Q: What does HISS give for an O vacancy with 2 La in place of 2 Hf beside it near the interface of amorphous HfO2 on monolayer WS2 (1.1 Å into the amorphous HfO2 from interface 1) (remark: one site in one model; the defect moves or rebonds away from this site; a lower structure may be missing; a nearby site is lower; a lower state of another sort isn't counted; a hybrid's energy for a metal is a doubtful reference; not checked against measurements)?
A: The passivation reaction energy (negative if exothermic) exchanging atoms with double hcp La and hcp Hf (Fermi level at mid-gap of monolayer WS2) is 2.35 eV.